Computed values

According to DFT-r2SCAN, NiCu6Zn5 (Immm) has a DOS at the Fermi level of 0.29 per eV per atom.
According to DFT-r2SCAN, YPd8Au2 (C2/m) has a DOS at the Fermi level of 0.65 per eV per atom.
According to r2SCAN+U, Sr2FeGeO6 (Fm-3m) has a DOS at the Fermi level of 0.34 per eV per atom.
According to DFT-r2SCAN, TiCuZn (P-6m2) has a DOS at the Fermi level of 0.59 per eV per atom.